Computed values

Zr4BN3 (Cmmm), (201) surface | DFT-r2SCAN | work function 2.8 eV
orthorhombic MoAl2 (Cmcm, no. 63), (131) surface plane | DFT-r2SCAN | work function 4.5 eV
tetragonal Sr2CuN2 (I4/mmm, no. 139), (211) surface plane | r²SCAN+rVV10 | work function 2.4 eV
rhombohedral Ta2V3Mn (R-3m, no. 166), (12-32) surface plane, no spin | DFT-r2SCAN | work function 3.9 eV